Simulation summary

[DFT-LDA] monoclinic KAgCl3 [No. 15] (remark: doubtful: it includes the strain energy of another functional's geometry): total energy with respect to the R-3c structure = 53.12 meV atom⁻¹